First-principles data

orthorhombic BaGa2Se4 (Fddd)
functional: r2SCAN+rVV10
magnetic moment: 0.0 Bohr magnetons per atom